Calculated properties

Crystal; Space group; Case; Theory; Remark; Seebeck coefficient at 900 K (doping 1e+18 per cm³) [μV/K]; Seebeck coefficient at 900 K (doping 1e+19 per cm³) [μV/K]; Seebeck coefficient at 900 K (doping 1e+20 per cm³) [μV/K]; Seebeck coefficient at 900 K (doping 1e+21 per cm³) [μV/K]
AgBiCr2O8; I-4; holes; HSE06+SOC; The holes are so heavy that they may hop rather than move in bands, which the calculation assumes; 853; 654; 456; 258